Simulation summary

formula & space group & theory & result \\
\hline
Ca5In2Sn & I4/mcm, no. 140 & DFT-r2SCAN & width of hyperbolic range 0.00 eV; mean interband ε2 from 800 to 2500 nm 22 \\
Bi2Mg & C2/m, no. 12 & r2SCAN+rVV10 & wavelength (dip in reflectance) 420 nm; reflectance (dip in reflectance) 59 % \\